compound	symmetry	theory	result
CaIrGa<sub>4</sub>	Pmma	DFT-r2SCAN	interband ε<sub>2</sub> at 0.5 eV 30; interband ε<sub>2</sub> at 0.75 eV 15; interband ε<sub>2</sub> at 1 eV 14; interband ε<sub>2</sub> at 1.25 eV 17; interband ε<sub>2</sub> at 1.5 eV 18; interband ε<sub>2</sub> at 2 eV 31
YCuSe2	P1	DFT-HSE06	theoretical band gap 1.52 eV
NaCa<sub>2</sub>ScBr<sub>8</sub>	P2/m	r2SCAN+rVV10	E above hull 33 meV atom⁻¹; cohesive energy per atom 3.87 eV/atom; ρ<sub>calc</sub> 3.58 g cm⁻³
Fe<sub>2</sub>Ni<sub>9</sub>Sn	P4/mmm	DFT-r2SCAN	V/N 11.4 Å³/atom